Simulation summary

[r²SCAN] Co8Mn3Si5 (space group Pm-3m, #221): net moment = 1.1 μB/atom